formula; system; theory; remark; initial-state O 1s binding-energy shift (relative to its element's mean in the defect-free film) [eV]; initial-state O 1s binding-energy shift (relative to the same atom without the defect) [eV]
a-GaZnO (Ga:Zn = 1:1); "O atom (bonded to 1 Ga and 2 Zn; 2.94 Å from the defect) at an O vacancy holding one H (charge +1; as H on metal; the missing O was bonded to 1 Ga and 2 Zn; nearest metals Ga at 1.7 Å, Zn at 2.0 Å, Zn at 2.2 Å, Zn at 2.9 Å and Zn at 3.8 Å)"; r2SCAN; "not checked against measurements; a learned potential made the glass; without the cell's charged background, about 0.2 eV higher per unit of positive charge; with the core hole its sign may differ"; -0.16; 0.16
In-Ga-Zn oxide (amorphous, 1:3:6 metal atomic ratio); "O atom (bonded to 1 In and 3 Zn; 3.65 Å from the defect) at an O vacancy with one H 2.3 Å away (charge -1; as H on metal; the missing O was bonded to 1 Ga and 3 Zn; the metals nearest to the vacant site are Ga at 1.5 Å, Zn at 1.7 Å, Zn at 1.7 Å, Zn at 2.6 Å and In at 3.4 Å)"; r2SCAN; "not checked against measurements; a learned potential made the glass; metals trap two of the electrons, and in HSE06 such forms are almost never as stable as charge +1; without the cell's charged background, about 0.2 eV higher per unit of positive charge; with the core hole its sign may differ"; -0.36; -0.10
a-InGaO (In:Ga = 1:2); "O atom (bonded to 1 In and 2 Ga; 3.22 Å from the defect) at an O vacancy (charge 0; the missing O was bonded to 1 In and 2 Ga; nearest metals Ga at 1.7 Å, In at 1.8 Å, Ga at 2.4 Å, Ga at 3.4 Å and Ga at 3.4 Å)"; r2SCAN; "not checked against measurements; a learned potential made the glass; it may ionize in a larger cell; with the core hole its sign may differ"; -0.56; -0.20
In-Ga-Zn oxide (amorphous, 3:2:1 metal atomic ratio); "O atom (bonded to 3 In and 1 Ga; 2.46 Å from the defect) at an O vacancy (charge +2; the missing O was bonded to 1 In, 1 Ga and 2 Zn; nearest metals Ga at 2.3 Å, Zn at 2.3 Å, Zn at 2.5 Å, In at 2.6 Å and Zn at 3.1 Å)"; r2SCAN; "not checked against measurements; a learned potential made the glass; without the cell's charged background, about 0.2 eV higher per unit of positive charge; with the core hole its sign may differ"; 0.49; 0.34
a-InZnO (In:Zn = 1:2); "O atom (bonded to 1 In and 2 Zn; 3.70 Å from the defect) at an O vacancy holding one H (charge -1; as H on metal; the missing O was bonded to 2 In and 2 Zn; nearest metals Zn at 1.9 Å, In at 1.9 Å, Zn at 2.4 Å, In at 2.6 Å and Zn at 3.0 Å)"; r2SCAN; "not checked against measurements; a learned potential made the glass; it may ionize in a larger cell; metals trap two of the electrons, and in HSE06 such forms are almost never as stable as charge +1; without the cell's charged background, about 0.2 eV higher per unit of positive charge; with the core hole its sign may differ"; -0.36; -0.35
In-Ga-Zn oxide (amorphous, 4:1:1 metal atomic ratio); "O atom (bonded to 2 In and 2 Ga; 3.21 Å from the defect) at an O vacancy holding one H (charge +1; as H on metal; the missing O was bonded to 4 In; nearest metals In at 2.1 Å, In at 2.3 Å, In at 2.5 Å, In at 2.6 Å and Ga at 3.3 Å)"; r2SCAN; "not checked against measurements; a learned potential made the glass; without the cell's charged background, about 0.2 eV higher per unit of positive charge; with the core hole its sign may differ"; 0.56; -0.01
amorphous In2O3; "O atom (neighbours In at 2.13 Å (which has 6 O), In at 2.17 Å (6 O), In at 2.21 Å (5 O), In at 2.31 Å (6 O); 2.37 Å from the defect) at an O vacancy holding one H (charge +1; as H on metal; the missing O was bonded to 4 In; nearest metals In at 2.0 Å, In at 2.4 Å, In at 2.5 Å, In at 2.6 Å and In at 3.4 Å)"; r2SCAN; "not checked against measurements; a learned potential made the glass; without the cell's charged background, about 0.2 eV higher per unit of positive charge; with the core hole its sign may differ"; 0.19; 0.47
amorphous In-Ga-Zn oxide (In:Ga:Zn = 4:2:3); "O atom (bonded to 2 In and 1 Ga; 3.14 Å from the defect) at an O vacancy with one H 3.7 Å away (charge -1; as H on metal; the missing O was bonded to 1 In, 1 Ga and 2 Zn; the metals nearest to the vacant site are Zn at 1.6 Å, In at 2.0 Å, In at 2.2 Å, Zn at 2.3 Å and Ga at 3.0 Å)"; r2SCAN; "not checked against measurements; a learned potential made the glass; it may ionize in a larger cell; metals trap two of the electrons, and in HSE06 such forms are almost never as stable as charge +1; without the cell's charged background, about 0.2 eV higher per unit of positive charge; with the core hole its sign may differ"; -0.27; 0.10
In-Ga-Zn oxide (amorphous, 1:4:1 metal atomic ratio); "O atom (bonded to 1 In, 2 Ga and 1 Zn; 3.23 Å from the defect) at interstitial H (charge -1; as a hydroxyl; nearest metals Ga at 2.4 Å, In at 2.7 Å, Ga at 3.0 Å, Ga at 3.3 Å and Ga at 3.4 Å)"; r2SCAN; "not checked against measurements; a learned potential made the glass; metals trap two of the electrons, and in HSE06 such forms are almost never as stable as charge +1; includes a lasting rearrangement of the glass; without the cell's charged background, about 0.2 eV higher per unit of positive charge; with the core hole its sign may differ"; 0.46; 0.36
In-Ga-Zn oxide (amorphous, 2:1:3 metal atomic ratio); "O atom (bonded to 1 In, 1 Ga and 2 Zn; 3.83 Å from the defect) at an O vacancy holding one H (charge +1; as H on metal; the missing O was bonded to 2 In and 2 Zn; nearest metals Zn at 1.8 Å, In at 2.0 Å, In at 2.5 Å, Zn at 2.7 Å and In at 3.5 Å)"; r2SCAN; "not checked against measurements; a learned potential made the glass; without the cell's charged background, about 0.2 eV higher per unit of positive charge; with the core hole its sign may differ"; 0.93; -0.01
a-InZnO (In:Zn = 5:1); "O atom (bonded to 4 In; 3.97 Å from the defect) at interstitial H (charge +1; as a hydroxyl; nearest metals In at 2.6 Å, In at 2.6 Å, In at 2.6 Å, In at 2.8 Å and In at 3.4 Å)"; r2SCAN; "not checked against measurements; a learned potential made the glass; without the cell's charged background, about 0.2 eV higher per unit of positive charge; with the core hole its sign may differ"; 0.12; 0.00
In-Ga-Zn oxide (amorphous, 2:3:1 metal atomic ratio); "O atom (bonded to 1 In, 1 Ga and 1 Zn; 3.74 Å from the defect) at interstitial H (charge +1; as a hydroxyl; nearest metals Zn at 2.3 Å, Zn at 2.4 Å, Ga at 2.4 Å, Ga at 2.5 Å and In at 3.0 Å)"; r2SCAN; "not checked against measurements; a learned potential made the glass; without the cell's charged background, about 0.2 eV higher per unit of positive charge; with the core hole its sign may differ"; 0.09; 0.15
a-GaZnO (Ga:Zn = 2:1); "O atom (bonded to 3 Ga; to 4 Ga without the defect; 2.71 Å from the defect) at an O vacancy holding two H (charge 0; as two H on metals; the missing O was bonded to 2 Ga and 1 Zn; nearest metals Ga at 2.0 Å, Zn at 2.0 Å, Ga at 2.3 Å, Ga at 3.2 Å and Ga at 3.2 Å)"; r2SCAN; "not checked against measurements; a learned potential made the glass; with the core hole its sign may differ"; 0.27; 0.05
a-InGaO (In:Ga = 1:5); "O atom (bonded to 1 In and 2 Ga; 2.79 Å from the defect) at an O vacancy (charge +2; the missing O was bonded to 1 In and 2 Ga; nearest metals Ga at 1.9 Å, In at 2.2 Å, Ga at 2.3 Å, Ga at 3.2 Å and Ga at 3.3 Å)"; r2SCAN; "not checked against measurements; a learned potential made the glass; without the cell's charged background, about 0.2 eV higher per unit of positive charge; with the core hole its sign may differ"; 0.04; -0.24
a-InZnO (In:Zn = 1:5); "O atom (bonded to 1 In and 3 Zn; 3.16 Å from the defect) at interstitial H (charge -1; as a hydroxyl; nearest metals Zn at 2.4 Å, Zn at 2.5 Å, Zn at 2.7 Å, Zn at 2.8 Å and Zn at 2.8 Å)"; r2SCAN; "not checked against measurements; a learned potential made the glass; it may ionize in a larger cell; metals trap two of the electrons, and in HSE06 such forms are almost never as stable as charge +1; without the cell's charged background, about 0.2 eV higher per unit of positive charge; with the core hole its sign may differ"; 0.04; 0.02
In-Ga-Zn oxide (amorphous, 1:2:1 metal atomic ratio); "O atom (bonded to 1 In and 3 Ga; 3.26 Å from the defect) at an O vacancy holding two H (charge +2; as one H on metal and a hydroxyl; the missing O was bonded to 2 Ga and 1 Zn; nearest metals Ga at 1.7 Å, Zn at 2.1 Å, Ga at 2.9 Å, Ga at 3.1 Å and Zn at 3.3 Å)"; r2SCAN; "not checked against measurements; a learned potential made the glass; includes a lasting rearrangement of the glass; without the cell's charged background, about 0.2 eV higher per unit of positive charge; with the core hole its sign may differ"; 0.63; 0.13